NiIr₇ in Fm-3m
functional: r²SCAN
net magnetic moment: 0.32 μB/atom

potassium tetrabromoaluminate (KAlBr₄) in Pnna
functional: r2SCAN + SOC
valence spin splitting: 0.00 meV
valence spin splitting coefficient α: 0.00 eV Å
conduction spin splitting: 0.00 meV
conduction spin splitting coefficient α: 0.00 eV Å